Computed values

Within rev-vdW-DF2, an ordered monolayer of the phosphonic acid C6H7O3P (R-PO(OH)2 → RPO3H* + ½ H2, R = phenyl) on bare Ta(110) (5.21 molecules per nm², 2 per cell) (remark: this kind of calculation missed its lab check; such tilts were far too large; a proton has passed between the heads, so the equation gives their average form) is found to have an avg. tail tilt vs. surface normal of 11.5 °. Within transition-state theory on optB88-vdW//r2SCAN+rVV10, the reaction HfCp(NMe2)3 → C11H22HfN3* + H* (by C-H scission; HfCp(NMe2)3 = (cyclopentadienyl)tris(dimethylamido)hafnium) at a full inhibitor layer of iodoethane (bound by EtI → C2H5* + I*; 2.7 per nm²) on bare (111) face of copper (1.48 nm² cell, gas at 10 Pa) (remark: not checked against measurements; a product has no bond to the surface, and might desorb; an unconfirmed saddle; assumes that the H is carried off; the inhibitors move aside, over an unknown barrier; with estimated vibrations) is found to have a log10 of the net rate per site in s⁻¹ at 150 °C, ignoring competing reactions of -0.9, a log10 of the net rate per site in s⁻¹ at 250 °C, ignoring competing reactions of -1.2 and a log10 of the net rate per site in s⁻¹ at 350 °C, ignoring competing reactions of -1.4. Within transition-state theory on r2SCAN+rVV10, the reaction [C6H6N]* + Hf(NMe2)4 → NMe2* + [C6H6N]Hf(NMe2)3 (Hf(NMe2)4 = tetrakis(dimethylamido)hafnium) at a full inhibitor layer of aniline (bound by aniline + OH* → C6H6N* + H2O; 2.7 per nm²) on a-MoO₃ with 4.1 OH/nm² (Mo native oxide model) (1.46 nm² cell, gas at 10 Pa) (remark: not checked against measurements; a structure isn't fully relaxed; an inhibitor lifts off the surface, over an unknown barrier; from a constrained structure, not a true saddle; its electronic state is in doubt; one patch of a glass that a learned potential made; with estimated vibrations) is found to have a log10 of the net rate per site in s⁻¹ at 150 °C, ignoring competing reactions of -6.3, a log10 of the net rate per site in s⁻¹ at 250 °C, ignoring competing reactions of -1.5 and a log10 of the net rate per site in s⁻¹ at 350 °C, ignoring competing reactions of 0.0. Within PBEsol, the polar Pca2₁ phase of ZrO₂ with 3.12 cat.% Y and 3.12 cat.% Nb (stress-free, one quasi-random Zr30YNbO64 cell, uniform polarization reversal with oxygen crossing the cation planes, through Pbcm) (remark: not checked against measurements) is found to have a polarization switching barrier of 133.1 meV per formula unit, a ΔE(reversed − initial), same dopant site occupancy of 0.2 meV per formula unit and a half the switched polarization along c of 66.4 μC cm⁻². Within DD-PBE0 on HSE06 geometries, P on Si's site next to interstitial C in 4H-SiC (space group P63mc) (4H polytype, charge 0, spin 1/2, on the hexagonal site of Si, about Cs symmetry, nucleus: C with 1 P at 1.80 Å and 3 Si at 1.88 to 1.93 Å, 2.84 Å from the atom with the most spin, mean of 2 alike) is found to have an isotropic ¹³C hyperfine coupling constant of 32.3 MHz, a b(¹³C) (where A∥ = a + 2b) of 2.92 MHz and a spin density integrated over the atom's Voronoi cell of 0.030 electrons. self-diffusion along the symmetric tilt grain boundary of hcp Ru (boundary plane (202̄1), tilt axis [12̄10]) was studied in PBEsol (remark: the same calculation in r2SCAN missed its lab check; may depend on the cell's width), where its activation energy for Ru self-interstitial migration along [101̄4̄] equals 2.21 eV. a polycrystalline C54 TiSi2 interconnect line with a 0.5 nm nonconducting liner (trench twice as deep as wide, 295 K, diffuse walls, grains as long as the conductor is wide) was studied in r2SCAN + a Boltzmann-Landauer line model (remark: not checked against measurements; some of the line model's inputs missed their lab checks; the comparison may favor copper), where its ratio of its resistance to that of a Cu line with a 2 nm liner at 10 nm trench width equals 2.31, its ratio of its resistance to that of a Cu line with a 2 nm liner at 20 nm trench width equals 3.80 and its ratio of its resistance to that of a Cu line with a 2 nm liner at 50 nm trench width equals 5.14. Within ωB97M-V//r2SCAN+rVV10, AlMe2Cl adsorbed on β-Si3N4(0001) with 6.0 Cl and 6.0 NH per nm² (coverage 0.67 per nm², intact) (remark: not checked against measurements; counts from the monomer, though the vapour can be largely dimers; at best metastable, as a reacted form is lower in r2SCAN+rVV10) is found to have an E_slab+ads − E_slab − E_ads,free of -0.47 eV. Within r2SCAN with semicore states, an In atom (bonded to 6 O at 2.14 to 2.45 Å) in amorphous InGaZnO_x (In/Ga/Zn molar ratio 4/2/3) (defect-free, quenched sample 4) (remark: such values missed their lab check, which had only other elements; a learned potential made the glass; the sign means little, as η is near 1) is found to have a ¹¹⁵In NQCC (C_Q) of 245 MHz. Within r2SCAN+rVV10, the band of the bend of OH bonded to Si (the 3rd highest in wavenumber of 3 such; 4 modes per cell) at the reacting site before the step O-H* + SiMe3Cl → O-SiMe3* + HCl on SiO₂ (amorphous, surface OH: 4.1 nm⁻²) (1.5 nm² cell) (remark: such values missed their lab check in r2SCAN+rVV10; one small patch, and a learned potential made the glass) is found to have a harmonic freq. (intensity-weighted avg.) of 872 cm⁻¹. the gas-phase dissociative electron attachment e⁻ + InCl2(SMe) → InCl(SMe)⁻ + Cl was studied in B2GP-PLYP-D3(BJ)//ωB97X-D3(BJ) (remark: not checked against measurements), where its reaction threshold energy from thermochemistry at 0 K equals 0.87 eV. an O vacancy in amorphous InGaZnO4 (168-atom sample no. 2) was studied in HSE06 (relaxed in HSE06) + transition-state theory with r2SCAN prefactors (remark: a learned potential made the glass; not checked against measurements), where its log D (base 10, D in cm²/s) at 100 °C with EF pinned at the CBM and trapping in the 0 charge state equals -17.9, its log D (base 10, D in cm²/s) at 200 °C with EF pinned at the CBM and trapping in the 0 charge state equals -14.5, its log D (base 10, D in cm²/s) at 300 °C with EF pinned at the CBM and trapping in the 0 charge state equals -12.3 and its log D (base 10, D in cm²/s) at 400 °C with EF pinned at the CBM and trapping in the 0 charge state equals -10.7. Within r2SCAN-D4//PBE0-D3(BJ), the gas-phase reaction SiCl3(NHiPr) → SiCl3(NH2) + propene (remark: not checked against measurements) is found to have a ΔH‡_298K for a single step of 266.6 kJ/mol. Within ωB97X-D3(BJ), the transition state for gas-phase ligand exchange between VOCl₃ and Al(CH₃)₃ to give VO(CH₃)Cl₂ and Al(CH₃)₂Cl (singlet path) is found to have an interatomic distance R(Al-Cl) of the incipient bond of 3.25 Å and an Al–Cl Mayer bond order (forming bond) of 0.05. the gas-phase reaction Si(tBu)F3 → SiHF3 + Me2C=CH2 was studied in PBE0-D3(BJ) (remark: not checked against measurements), where its reaction enthalpy at 298 K equals 126.8 kJ/mol and its ΔS_rxn at 298 K and 1 bar equals 175 J/(mol K). gaseous WCl (name: tungsten monochloride) was studied in ωB97M-V//ωB97X-D3(BJ) (remark: not checked against measurements; includes a large, rough spin-orbit shift), where its IP_vert equals 8.08 eV, its IE_ad equals 7.91 eV, its EA_vert equals 1.63 eV, its adiabatic electron affinity equals 1.68 eV and its vertical photodetachment energy of the anion equals 1.74 eV. a slab model of the orthorhombic Pbcn HfO₂ (111) surface (free-standing, 5 cation layers) (indexed on a 4.9 × 5.7 × 5.2 Å cell, bare) was studied in r2SCAN+rVV10 (remark: not checked against measurements; the k-mesh can miss a band edge), where its mean electron affinity χ of the two faces, referenced to the bulk conduction band minimum equals 2.48 eV. Within harmonic transition-state theory on r2SCAN+rVV10//rev-vdW-DF2, the reaction SiF3I* → SiF3* + I* on Si-terminated NbSi2(10-12) (remark: the same calculation in rev-vdW-DF2 missed its lab check on barriers) is found to have a log10(kf/s⁻¹) at 200 °C of 10.5, a log10(kf/s⁻¹) at 300 °C of 10.8, a log10(kf/s⁻¹) at 400 °C of 11.0, a log10(k_rev/s⁻¹) at 300 °C, per site at unit coverages of -1.1 and a log10 of the fraction of gas-phase collisions with the surface that lead to reaction at 300 °C of -2.5. Within r2SCAN, the (10-11)[1-210] symmetric tilt grain boundary in AlB2-type TiB2 (remark: not checked against measurements) is found to have a grain boundary energy of 2.985 J/m^2 and a GB excess volume per unit area of 0.22 Å. The reaction P-O + NH3 → P-NH2 + H-O of one molecule with one P-O bond in BPSG oxide with atomic ratios B/Si = 3/14 and P/Si = 2/14 (simulation cell Si₂₈B₆P₄O₇₅) (at one 1.57 Å bond picked as typical, with the attacked P bonded to 4 O, and the leaving O to 1 P and 1 Si at an angle of 138° to the bond) was studied in r2SCAN+rVV10 (remark: barely checked against measurements; the glass is a bond-switching model; other bonds change too; probably about 0.2 eV too low, to judge by coupled cluster on molecules; the highest of 2 saddles; the H passes by way of another atom; includes the molecule's move from another atom, where it may react more easily; a higher saddle may lie on the way), where its activation energy relative to the molecule's lowest-energy state next to the bond equals 1.87 eV. Within HSE06, single O adatom on a freestanding 1T-SnSe₂ monolayer (remark: the defect holds the carrier little better than the perfect sheet does; the same atoms are lower as another defect; such values missed their lab check) is found to have a (2+/0) level relative to the valence band maximum of 0.11 eV, a (2+/0) level's depth below the conduction band minimum of 1.41 eV and a Fermi-level position of the +2/0 charge-state transition, with the vacuum level as zero of -6.47 eV. the gas-phase dissociative electron attachment e⁻ + MoClBr4 → MoBr4⁻ + Cl was studied in r2SCAN-D4//ωB97X-D3(BJ) (remark: not checked against measurements), where its reaction threshold energy from thermochemistry at 0 K equals -0.62 eV. a 4-layer stack of InSe in AbbA BccB CaaC AccA stacking (sites lettered from the bottom, anions in capitals) was studied in rev-vdW-DF2 with spin-orbit coupling (remark: not checked against measurements), where its ΔV (electrostatic potential averaged over atomic sites, layer 2 − layer 1, counted from the bottom) equals 12.5 mV, its ΔV (electrostatic potential averaged over atomic sites, layer 3 − layer 2, counted from the bottom) equals -9.7 mV and its ΔV (electrostatic potential averaged over atomic sites, layer 4 − layer 3, counted from the bottom) equals -19.2 mV. monoclinic ZrO₂, space group P21/c, doped with gadolinium (6.25% of cation sites) and containing 1.56% compensating oxygen vacancies (clamped to the polar phase's (001) plane at 0% biaxial strain, in its own lowest orientation, one quasi-random Zr30Gd2O63 cell) was studied in r2SCAN (remark: not checked against measurements), where its ⟨ε^S⟩, static relative permittivity equals 19.8, its static κ normal to the film at fixed strain, long axis out-of-plane, 2-fold axis in-plane equals 16.9, its average ion-clamped dielectric constant ε∞ equals 4.79, its lowest principal low-frequency permittivity at constant strain, electronic plus ionic equals 16.6, its median principal value of the static relative permittivity tensor, constant strain equals 21.1 and its highest principal static relative permittivity at constant strain equals 21.7. Within r2SCAN, the Cl-for-O substitution in amorphous In-Ga oxide with 2 In to every 1 Ga (at an O site originally bonded to Ga at 1.87 Å, Ga at 1.89 Å, In at 2.41 Å, In at 2.47 Å, Fermi level at the conduction band minimum, against ½Cl2 and ½O2) (remark: a learned potential made the glass; not checked against measurements; one site in one model; in a larger cell the conduction band may take its electrons) is found to have a defect formation energy, q = -1 of 3.69 eV. Within r2SCAN, an oxygen vacancy near the a-Al₂O₃/β-Ga₂O₃(2̄01) interface (1.4 Å into the amorphous Al2O3 from interface 1, total charge 0, reaction: the O vacancy + H2 → 2 H on its cations) (remark: one path at one site in one model; not checked against measurements) is found to have a final-state energy, EFS, with the bare neutral site and H₂ in the gas phase as the energy zero of -0.65 eV. Within HSE06 + Boltzmann transport with a constant relaxation time, Lu3Pd4 (space group R-3) (r2SCAN structure) (remark: the same calculation in r2SCAN missed its lab check on Hall coefficients for a constant mean free path; the mean Hall coefficient's sign depends on the scattering that is assumed) is found to have a low-field ordinary Hall constant at 295 K for a field applied along the a direction (positive if hole-like) of -1.16 ×10⁻¹⁰ m³/C, a 295 K low-field ordinary Hall coefficient (B along c, electrons negative, holes positive) of -1.69 ×10⁻¹⁰ m³/C and a direction-averaged ordinary low-field Hall coefficient RH at 295 K (negative for electrons) of -1.34 ×10⁻¹⁰ m³/C. Within r2SCAN, (0001) cleavage of MoP (space group #187) (WC-type structure, cut between atomic planes 1.59 Å apart, with P outermost on one side and Mo on the other) is found to have an energy per unit area to pull the two half-crystals rigidly apart by 0.15 Å of 0.215 J/m^2, an energy per unit area to pull the two half-crystals rigidly apart by 0.3 Å of 0.736 J/m^2, an energy per unit area to pull the two half-crystals rigidly apart by 0.45 Å of 1.421 J/m^2, an energy per unit area to pull the two half-crystals rigidly apart by 0.52 Å of 1.758 J/m^2, an energy per unit area to pull the two half-crystals rigidly apart by 0.6 Å of 2.143 J/m^2 and an energy per unit area to pull the two half-crystals rigidly apart by 0.8 Å of 3.032 J/m^2. Within ωB97M-V/SMD//B3LYP-D4, the aqueous cleavage of the Ga-N bond of Ga(OH)2(H2O)-NHGa(OH)2(H2O) (a cluster model of GaN) by H3PO4 (3 further explicit waters, etchant at 1 mol/L, a path on which the metal first binds the new group) (remark: this method missed its lab check; the metal has fewer neighbors than in many solids, so may react far more easily than its film; the metal may hold too few waters; ωB97M-V's barriers on metals are below measured ones; forms with a further bridge, which can be much lower, were left out) is found to have a gas-phase electronic contribution to ΔG‡ at 25 °C of 77.1 kJ/mol, a ΔΔG‡_solv (continuum model, 25 °C) of 4.3 kJ/mol, a ΔZPE‡ at 25 °C of -10.3 kJ/mol, a thermal enthalpy contribution to the Gibbs free energy of activation at 25 °C of 0.5 kJ/mol and an activation entropy term −TΔS‡ at 25 °C of -2.1 kJ/mol. Ir-site Si at the (111) ISF in Ir (space group #225) was studied in r2SCAN, where its Q_Bader(Si), site nearest the fault plane equals 1.01 e, its shortest interatomic distance from Si at the site adjacent to the fault plane (closest site) equals 2.662 Å, its Bader charge on Si in the bulk-like region far from the fault equals 1.00 e, its shortest bond length of Si in the bulk-like region away from the fault equals 2.69 Å and its relaxation volume Ω_rel in the bulk-like region distant from the fault equals -1.8 Å3. Within r2SCAN+rVV10, the reaction H2(g) + Cl* → H* + HCl(g) (exchange with a surface group; the molecule's H atom bonds to the surface group's Cl atom, and the rest of the molecule stays on the surface) at a surface Ga atom on otherwise clean GaN(112̄0) surface (a neighbouring N bears H, 1.14 nm² cell) (remark: not checked against measurements) is found to have an adsorption energy prior to reaction, negative for binding of -0.20 eV, an energy change on going from the separated reactants to the separated products of 1.20 eV, an energy of reaction from isolated reactants to adsorbed products, before any product desorbs of 0.45 eV and an energy required to desorb the gaseous product of 0.75 eV. Within r2SCAN molecular dynamics, one impact of a neutral 15 eV He atom on bare W(100) (incident along the normal, on a line that passes 1.41 Å from W at the top and 1.74 Å from W at the top, slab at 0 K, depths below the host's highest atom, negative above it) (remark: one trajectory, not a mean) is found to have an instantaneous penetration depth of the projectile at 17.5 fs of 0.55 Å, an instantaneous penetration depth of the projectile at 18.6 fs of 0.51 Å, an instantaneous penetration depth of the projectile at 25.7 fs of -0.56 Å, an instantaneous penetration depth of the projectile at 31.4 fs of -1.84 Å, an instantaneous penetration depth of the projectile at 34 fs of -2.48 Å and an instantaneous penetration depth of the projectile at 39.2 fs of -3.75 Å.